compound  space group  functional  volume [Å³ per atom]
CaCu5  P6/mmm  PET-OMat-S (machine-learned potential)  15.1